DFT results

r2SCAN gives CaAlB3O7 [Cmme] (at 300 K) a median phonon MFP for thermal transport of 21 nm, a thermal-conductivity-weighted median phonon group velocity of 4.9 km s⁻¹ and a κ-weighted median phonon relaxation time of 4.5 ps.
r2SCAN gives BaMgTaN3 [#63] a Fröhlich coupling constant α for electrons of 1.32, a polaron binding energy for electrons of 80 meV, a m*_pol (electron) of 0.62 m_e and an average energy of the polar longitudinal-optic modes of 61 meV.
r2SCAN predicts that Sr2Cu2S3 [C2/m] has a lattice vibrational free energy at 50 K of 30 meV/atom, a lattice vibrational free energy at 100 K of 26 meV/atom, a lattice vibrational free energy at 200 K of 5 meV/atom, a lattice vibrational free energy at 298 K of -26 meV/atom, a lattice vibrational free energy at 600 K of -164 meV/atom and a lattice vibrational free energy at 1000 K of -407 meV/atom.
r2SCAN gives Zn2GaSbO6 [#146] (evaluated at temperature T = 300 K) a κ_L along a in a single 100 nm grain of 4.3 W/(m K), an intragranular κ_lat along the b axis (grain size 100 nm) of 4.3 W/(m K) and a c-axis lattice thermal conductivity of a single 100 nm grain of 4.2 W/(m K).